With r2SCAN+rVV10, we obtain for C14H20MnN2O10 [P-1, no. 2] a quadrupole coupling size (Mn) of 10.9 MHz and a highest NQR line (Mn) of 2.96 MHz. With r2SCAN+U, we obtain for B2O6Sr2V [R-3m, no. 166] a quadrupole coupling size (V) of 0.645 MHz, a highest NQR line (V) of 0.138 MHz, a field gradient Vzz (B) of 2.77 ×10²¹ V/m², a field gradient's asymmetry (B) of 0.00, a quadrupole coupling size (B) of 2.72 MHz and a highest NQR line (B) of 1.36 MHz. With r2SCAN+rVV10, we obtain for C8HN4O2Rb [P21/c, no. 14] a quadrupole coupling size (H) of 0.232 MHz and a highest NQR line (H) of 0.182 MHz. With r2SCAN+rVV10, we obtain for AgSSe3Sn2 [R-3m, no. 166] a quadrupole coupling size (S) of 2.12 MHz and a highest NQR line (S) of 1.06 MHz.